Computed values

According to r2SCAN, YTeH (space group P-6m2) (uniaxial strain ∥ [0001]: -2.4%) has an atomic volume of 19.3 Å³ per atom.
According to PBEsol, Sn3Ge (space group C2/m) has a formation enthalpy of 0.06 eV per atom.
According to PBEsol, B19 MoIr (space group Pmma) (-3% uniaxial strain along [001]) has a mean density of states in a window of roughly ±0.2 eV centred on EF of 0.637 states/eV per atom, a mean Fermi speed of 6.040 10⁵ m/s and a uniaxial stress σ (positive in tension) of -16.98 GPa.
At the HSE06 level, Cu2CdGeTe2Se2 (space group Fmm2) shows a calculated band gap of 0.64 eV.
According to DD-r²SCANH, K2Na2OSe (space group P4mm) (+0.8% biaxial strain in the (100) plane) has a calculated smallest valence-to-conduction band gap at the same k-point of 4.065 eV.
At the BEEF-vdW level, Sr2Cu2Ga (space group Immm) shows a mean density of states in a window of roughly ±0.2 eV centred on EF of 0.600 states/eV per atom.
At the r2SCAN level, InAl4P4Sb (space group R3m) shows a me* of 0.35 m₀.
At the MACE-MPA-0 (machine-learned potential) level, Sc2HfP2 (space group Immm) shows a lowest ω_opt(Γ) (< 0 if imaginary) of 48.17 1/cm.
According to HSE06, CaPbHf2O6 (space group Imm2) (ε_biax = +3% in the (100) plane) has a calculated smallest valence-to-conduction band gap at the same k-point of 4.478 eV.
At the rVV10 level, Ge2SO3 (space group Cm) shows a me* of 0.28 m₀.
At the PET-MAD-S 1.6 (machine-learned potential) level, NbWB (space group Cmcm) shows an atomic volume of 12.9 Å³ per atom.
At the HSE06 level, Pt3Ni2In (space group P4/mmm) (remark: doubtful) shows an elastic tensor component C44 of 82.71 GPa, a νH of 0.363, a speed of sound (longitudinal, polycrystalline) of 4.116 km s⁻¹, a S-wave velocity of the polycrystalline material of 1.910 km s⁻¹ and a ΘD (elastic) of 260.6 K.